{"compound": "orthorhombic CuCrZrSe4", "space_group": "Imma", "method": "PBEsol+DMFT at 600 K with a fixed double counting, paramagnetic", "gap in the paramagnetic DMFT spectral function [eV]": 0.0, "largest equal-time local moment along one axis in DMFT [Bohr magnetons]": 3.52, "long-time local moment from DMFT [Bohr magnetons]": 3.31}